First-principles data

a-InGaZnO4, O atom (bonded to 3 In and 1 Ga; 2.47 Å from the defect) at interstitial H (charge +1; as a hydroxyl; nearest metals Ga at 2.3 Å, Zn at 2.4 Å, Zn at 2.6 Å, In at 2.8 Å and In at 2.8 Å) / HSE06 on r²SCAN geometries (remark: such values missed their lab check; a learned potential made the glass; includes a lasting rearrangement of the glass) / C_Q(¹⁷O): 2.36 MHz
a-In–Ga–Zn–O with cation ratio In:Ga:Zn = 2:1:1, O atom (bonded to 2 In, 1 Ga and 1 Zn at 1.88 to 2.39 Å), quenched sample no. 6, free of defects / LAK on r²SCAN geometries (remark: such values missed their lab check; a learned potential made the glass) / C_Q(¹⁷O): -2.97 MHz
amorphous In-Ga-Zn oxide (In:Ga:Zn = 3:1:2), O atom (bonded to 2 In, 1 Ga and 1 Zn; to 1 In, 1 Ga and 1 Zn without the defect; 2.54 Å from the defect) at an O vacancy holding one H (charge +1; as H on metal; the missing O was bonded to 2 In, 1 Ga and 1 Zn; nearest metals Zn at 1.8 Å, In at 2.0 Å, In at 2.1 Å, Ga at 2.8 Å and Ga at 3.5 Å) / r2SCAN (remark: such values missed their lab check; a learned potential made the glass) / C_Q(¹⁷O): 3.94 MHz / quadrupolar asymmetry parameter ηQ: 0.51
non-crystalline Ga-Zn oxide of metal composition Ga:Zn = 5:1, O atom (bonded to 2 Ga and 1 Zn; 3.75 Å from the defect) at an O vacancy holding one H (charge +1; as H on metal; the missing O was bonded to 3 Ga; nearest metals Ga at 1.7 Å, Ga at 1.8 Å, Ga at 2.2 Å, Ga at 3.5 Å and Ga at 3.5 Å) / LAK on r²SCAN geometries (remark: such values missed their lab check; a learned potential made the glass) / C_Q(¹⁷O): 4.87 MHz